{"formula": "monoclinic RhMg3Ca", "sg": "P2_1/m, monoclinic", "xc": "r2SCAN meta-GGA", "real permittivity ε′ at 633 nm": -11, "optical dielectric constant (imaginary part, 633 nm)": 10}